Calculated properties

Calculations on CdHg3S4 (001) (space group I-42m) (a half layer of Hg termination above 2 S, from the bulk band edges) with HSE06 yield an EA of 5.18 eV.
Calculations on LiH2AsO4 (100) (space group Pna21) (H (out of LiH2) termination above O, O, As, 2 O, LiH2, LiH (out of LiH2) and O, from the bulk band edges) with r²SCAN yield an EA of 2.88 eV.
With HSE06, we obtain for Cu3PSe4 (110) (space group I-42m) (CuPSe2 termination above Se, from the bulk band edges) an EA of 5.11 eV.
With HSE06, we obtain for NiZnSrF6 (10-11) (space group P-31c) (F termination above SrF (out of SrF2) and Zn, from the bulk band edges) an EA of 1.55 eV.
With r²SCAN, we obtain for Pt2Nd2O7 (331) (space group Fd-3m) (O termination above 2 Pt (out of NdPt3), O and O, from the bulk band edges) (remark: 4f levels left out) an EA of 4.22 eV.
With HSE06, we obtain for PdSe2O6 (011) (space group P21/c) (O termination above Se and O, from the bulk band edges) an EA of 7.02 eV.
With HSE06, we obtain for Lu2O4 (11-1) (space group C2/m) (O termination above O and Lu, from the bulk band edges) an EA of 0.85 eV.
With HSE06, we obtain for the (100) surface of RbNaO (space group P4/nmm) (ending in RbNaO over RbNaO, from the bulk band edges) an EA of -0.43 eV.
Calculations on CoNa2GeO4 (011) (space group Pc) (a half layer of Na termination above O, from the bulk band edges) with r2SCAN+U yield an EA of 3.09 eV.
Calculations on Ca2O2F2 (11-1) (space group C2/m) (F termination above O, from the bulk band edges) with HSE06 yield an EA of 0.50 eV.
With r2SCAN+U, we obtain for TiIn2O3 (100) (space group Pnma) (O termination above O and In, from the bulk band edges) an EA of 3.62 eV.
With r2SCAN+U, we obtain for SnMnF4 (001) (space group P-1) (Sn termination above 2 F, from the bulk band edges) an EA of 2.36 eV.
Calculations on Au2NiF8 (001) (space group P21/c) (F termination above F and Au, from the bulk band edges) with r2SCAN+U yield an EA of 7.67 eV.
Calculations on Pt4Ti2HfSb4 (101) (space group I-42m) (Pt termination above Sb, from the bulk band edges) with HSE06 yield an EA of 3.42 eV.
With HSE06, we obtain for the (0001) surface of In6TeO12 (space group R-3) (ending in 3 O over 3 O and 3 In, from the bulk band edges) an EA of 5.22 eV.
With HSE06, we obtain for Ni3Ta2S8 (010) (space group Pbam) (S termination above Ni and S, from the bulk band edges) an EA of 5.21 eV.